Compound & Space group & System & Functional & Surface energy σ [J m⁻²] \\
\hline
PtMg16Ca7F48 & Cm & (11-1) surface plane & DFT (r2SCAN) & 0.67 \\
FeTiSb & P4_2/mmc & (210) surface plane & DFT (r2SCAN) & 1.39 \\
Ru2ThY & Amm2 & (100) surface plane & DFT (r2SCAN) & 1.17 \\
CsC8Te & P-1 & (001) surface plane & r²SCAN+rVV10 & 0.11 \\
Mg10Ni3O16 & C2/m & (001) surface, no spin & r²SCAN+U & 1.11 \\
CdSiP2 & Pna2_1 & (010) surface plane & r²SCAN+rVV10 & 0.84 \\
SnIn26MoP26 & F-43m & (110) surface plane & r²SCAN+rVV10 & 0.69 \\
RhCuGa2 & P4222 & (100) surface & r²SCAN+rVV10 & 1.75 \\